Computed values

At the r2SCAN level, BeSc$_{2}$P$_{2}$S in P$\bar{6}$m2 shows an electron band mass of 0.64 m_e.